First-principles data

Q: What does rev-vdW-DF2 give for the (11-20) surface of SrHSBr (P6<sub>3</sub>mc) (film thickness 7.0 Å) (remark: doubtful: it includes the strain energy of another functional's geometry)?
A: The surface energy σ is 0.42 J/m^2.

Q: What does DFT (r2SCAN) give for BeCd<sub>2</sub>Hg<sub>2</sub>S<sub>5</sub> (P1)?
A: The formation energy from the elements is -0.62 eV/atom.

Q: What does DFT (r2SCAN) give for a neutral Ir vacancy defect (12-fold site) in Sc<sub>2</sub>Ir<sub>5</sub>P<sub>2</sub> (P4/mmm) (vs. pure elements, 36 atoms/cell)?
A: The ΔE<sub>f</sub> is 2.07 eV.

Task: estimate the RPA@r2SCAN result for Zn<sub>3</sub>V<sub>2</sub>O<sub>8</sub> (trizinc divanadate) (R-3m).
Answer: formation energy from the elements -2.04 eV/atom

Q: What does DFT (LDA) give for S incorporated on the Br sublattice in PdSe<sub>6</sub>Br<sub>2</sub> (P-1) (site fraction 1/6) (remark: doubtful: the moment doesn't fit the electron count, so bands are partly filled on this k-mesh)?
A: The net spin magnetic moment per cell is 0.551 Bohr magnetons and the maximum atom-resolved spin moment is 0.199 Bohr magnetons.

Q: What does TPSS give for the (1 0 1) surface of Ra<sub>2</sub>TeH<sub>2</sub> (I4/mmm) (film thickness 8.5 Å)?
A: The electron affinity (EA) is 0.74 eV.

Task: estimate the MACE-MPA-0 (machine-learned potential) result for Si substituting for Ge (5-fold site) in LaNiGe3 (I4mm) (1 in 15).
Answer: substitution energy E<sub>sub</sub> -0.06 eV

Task: estimate the DFT (r2SCAN) result for the (100) surface of Rb2AgNbSe4 (Fddd) (6.0 Å film).
Answer: theoretical VBM–CBM gap 0.59 eV

Q: What does EV93 give for Mo substituting for Cu in stannite Cu2CdSiTe4 (I-42m) (1 in 8)?
A: The maximum atom-resolved spin moment is 0.482 Bohr magnetons.

Task: estimate the MS-B86bl result for the (1 1 0) surface of In<sub>2</sub>SbTe (P4/mmm) (film thickness 9.1 Å) (remark: doubtful: it includes the strain energy of another functional's geometry).
Answer: surface energy σ 0.23 J/m^2

Q: What does LAK give for a neutral Tl-on-Bi antisite in ScTl<sub>2</sub>BiSe<sub>4</sub> (P2/m) (vs. pure elements, 32 atoms/cell) (remark: doubtful: it includes the strain energy of another functional's geometry)?
A: The ΔE<sub>f</sub> is 0.84 eV.

Q: What does DFT (PBEsol) give for a neutral Mg-on-Ba antisite in Ba<sub>2</sub>MgGa<sub>4</sub>Al<sub>3</sub> (P-4m2) (vs. pure elements, 30 atoms/cell)?
A: The ΔE<sub>f</sub> is 2.39 eV.